Computed values

compound & space group & theory & remark & result \\
\hline
SnGeSe2S & P21, no. 4 & r2SCAN+rVV10 & - & density 4.774 g/cm³; mean distance to the nearest neighbour 2.383 Å; lattice constant a 7.087 Å; lattice constant b 10.44 Å; lattice constant c 7.423 Å; β of the conventional cell 105.0 ° \\
InHgCsCl6 & P312, no. 149 & r2SCAN & doubtful & hole mass (harmonic mean over directions) 4.656 m_e \\
Cu2Sn2AsP2Sb & C2 & PET-OMat-S (machine-learned potential) & - & transverse speed of sound in a polycrystal 1.745 km/s; elastic Debye temperature 202.6 K \\
BiCoZr3 & P21/m, no. 11 & HSE06 & - & calculated band gap 0.00 eV \\